When an O atom (bonded to 2 Ga and 1 Zn; 2.56 Å from the defect) at interstitial H (charge +1; as a hydroxyl; nearest metals Ga at 2.3 Å, Ga at 2.7 Å, In at 2.8 Å, Zn at 2.9 Å and In at 3.0 Å) in InGaZnO₄ quenched into the amorphous state at 3 K ps⁻¹ is calculated with HSE06 on r2SCAN geometries (remark: such values missed their lab check; a learned potential made the glass; includes a lasting rearrangement of the glass), the nuclear quadrupole coupling constant C_Q of ¹⁷O is 4.77 MHz.

When the gas-phase dissociation Ir(acac)2⁺ → Ir(acac)⁺ + acac (acac: acetylacetonato) is calculated with ωB97M-V//ωB97X-D3(BJ) (remark: not checked against measurements), the 0 K dissociation energy is 4.93 eV.